Computed values

[r2SCAN+rVV10//rev-vdW-DF2] elementary step HCOOH* + O* ⟶ HCOO* + OH* on O-precovered Mo(110) at 6.2 O per nm², 1.12 nm² cell (remark: not checked against measurements; the layer rearranges into a higher form than its reference, and a lower one may exist): surface reaction energy ΔE, each adsorbate in its own cell = -0.41 eV
[optB88-vdW//r2SCAN+rVV10] clean Ru(0001), reaction C6H6 → C6H5* + H* (by C-H scission), 1.01 nm² cell (remark: not checked against measurements): reaction energy to the adsorbed products, relative to the separated reactants = -1.72 eV